When SrPb$_3$O$_4$ in Pm$\bar{3}$m, cubic is calculated with GGA-PBEsol (remark: doubtful: the cell and its end members may not have kept one structure), the ΔE$_{mix}$ vs. Fm$\bar{3}$m SrO and Fm$\bar{3}$m PbO is -31.62 meV/atom.
We ran r²SCAN on a (010) film of Ag5Sn (about 9 Å thick ({110} on the underlying cubic axes), with Au for the outermost Ag) and found that its DOS near E$_F$ (about ±0.2 eV) is 0.251 states/eV per atom.
When Sc$_2$NiAs(010) surface in Amm2, orthorhombic (slab thickness = 3.7 Å) is calculated with BEEF-vdW, the DOS near E$_F$ (about ±0.2 eV) is 1.169 states/eV per atom.
When KSnBr$_3$(100) surface in Cmcm, orthorhombic (slab thickness = 6.4 Å) is calculated with HISS, the calculated band-gap energy is 2.11 eV.
We ran r²SCAN on a neutral vacant U site in USn$_3$ in P4/mmm, tetragonal (32-atom simulation cell) and found that its DOS near E$_F$ (about ±0.4 eV) is 0.667 states/eV per atom, its electron spin polarization in an energy window around E$_F$ is 2.79 % and its max. atomic spin moment m$_s$ is 2.522 μ_B.
When the (001) surface of TiV5W6 in Immm (6.5 Å film) is calculated with HSE (remark: doubtful: it includes the strain energy of another functional's geometry), the γ$_{surf}$ is 3.35 J m-2.
When V$_3$CoNi$_2$(110) surface in P4/mmm, tetragonal (slab thickness = 7.1 Å) is calculated with r2SCAN+rVV10, the calculated band-gap energy is 0.00 eV.
We ran r²SCAN on CdHgZnS3 in Pmm2 and found that its unit cell dimension a is 4.022 Å, its length of lattice vector b is 12.15 Å and its lattice constant c is 5.758 Å.
We ran r²SCAN on a neutral H interstitial defect in Ba$_3$RuCu$_2$O$_9$ in P$\bar{3}$m1, trigonal (30-atom simulation cell) (remark: doubtful) and found that its DOS near E$_F$ (about ±0.4 eV) is 0.343 states/eV per atom, its electron spin polarization in an energy window around E$_F$ is 59.44 %, its total spin moment m$_s$ of the cell is 4.639 μ_B and its max. atomic spin moment m$_s$ is 1.188 μ_B.
We ran GGA-PBEsol on a neutral S vacancy in antifluorite Li2S in Fm-3m (48-atom cell, S-rich) and found that its energy of formation is 4.67 eV.
When LiAuP$_2$(010) surface in C2/m, monoclinic (slab thickness = 14.5 Å) is calculated with HSE, the vacuum work function is 5.13 eV.
We ran r²SCAN on Y substituting for Zr in HfZrTiPd4As4 in Pm (1 in 4) and found that its unit cell dimension a is 6.523 Å, its length of lattice vector b is 3.881 Å, its lattice constant c is 7.682 Å, its avg. dopant–NN distance (15 neighbors) is 3.105 Å and its volumetric strain based on volume per atom is 0.714 %.
When neutral antisite Na on the Be sublattice in NaBeP in P6$_3$/mmc, hexagonal (54-atom simulation cell) is calculated with r²SCAN, the total spin moment m$_s$ of the cell is 1 μ_B and the max. atomic spin moment m$_s$ is 0.115 μ_B.
We ran r2SCAN+rVV10 on neutral tin on the cobalt site in SnZnCoO₄ in Imma (28-atom cell) (remark: doubtful: the moment doesn't fit the electron count, so bands are partly filled on this k-mesh) and found that its total spin moment m$_s$ of the cell is 7.75 μ_B and its max. atomic spin moment m$_s$ is 2.460 μ_B.
We ran HISS on Fe replacing Si in α-quartz SiO$_2$ in P3$_2$21, trigonal (substituted fraction x = 1/9) (remark: doubtful) and found that its calculated maximum gap around the Fermi energy is 2.806 eV. Measurements on undoped SiO2 (hexagonal, P3121) find a band gap of 8.9 eV (direct).
We ran GGA-PBEsol on NbNi in P4/nmm and found that its cell volume per atom is 14.1 Å³/atom.
When neutral antisite Te on the P sublattice in CoPTe in Pmn2$_1$, orthorhombic (24-atom simulation cell) is calculated with r2SCAN+rVV10, the DOS near E$_F$ (about ±0.4 eV) is 0.343 states/eV per atom.
We ran r2SCAN+SOC on Mg$_5$Pt$_3$(101) surface in I4/mcm, tetragonal (slab thickness = 4.7 Å) (remark: doubtful: it includes the strain energy of another functional's geometry) and found that its γ$_{surf}$ is 1.15 J m-2.
When Co substituting for Fe in FeNi5P in P4/mmm (1 in 4) is calculated with r2SCAN+rVV10 (remark: doubtful: it includes the strain energy of another functional's geometry), the substitution energy is 0.54 eV.
When Ta8Co in I4/mmm is calculated with HSE, the calculated band-gap energy is 0.00 eV.
We ran SOGGA on the (001) surface of HgPb2Br4 in C2/m (21.7 Å film) (remark: doubtful: it includes the strain energy of another functional's geometry) and found that its γ$_{surf}$ is 0.16 J m-2.
When Fe replacing Ti in NiAs-type TiSe (substituted fraction x = 1/18) is calculated with AM05 (remark: doubtful: it includes the strain energy of another functional's geometry), the substitution energy is 3.73 eV.
We ran r²SCAN on ScPtCuSn in F$\bar{4}$3m, cubic and found that its cell volume per atom is 17.0 Å³/atom.
We ran r²SCAN on a neutral native K interstitial in KNaTiF$_6$ in P312, trigonal (27-atom simulation cell) and found that its displacement d$_{max}$ of the most displaced host atom is 0.483 Å.